Calculated properties

Crystal, Symmetry, Functional, Bulk modulus K [GPa]
Y6TeO12, R-3, r2SCAN meta-GGA, 154